Sn3GeO8 (Pmmm), neutral O vacancy (site 1 of 4), 24-atom cell, from the pure elements by DFT (PBEsol) → formation energy 4.12 eV